DFT results

| crystal | system | theory | remark | binding energy relative to separate adsorbed clusters of 4 and 2 atoms (positive if bound) [eV] |
|---|---|---|---|---|
| Mn cluster of 6 atoms on β-Si$_3$N$_4$(10$\bar{1}$0) carrying 4.5 NH$_2$/nm² and 4.5 NH/nm² | lowest form found, unreacted with the surface | r2SCAN+rVV10 | this method missed its lab check; includes a change of depth between the clusters; its magnetic state differs between methods | 2.64 |
| a 6-atom Rh cluster on α-cristobalite SiO2(101) with 2.4 OSiMe3 and 2.4 OH per nm² | lowest form found, unreacted with the surface | r2SCAN+rVV10 | this method missed its lab check; may include a change of the surface itself; an atom lies within the surface; includes a change of depth between the clusters; rests on an intact structure that is metastable against reacting with the surface | 3.12 |
| 6-atom Al cluster on the clean buckled-dimer Si(100)-p(2×2) surface | lowest form found, unreacted with the surface | r2SCAN+rVV10 | this method missed its lab check; the flat form isn't level | -0.64 |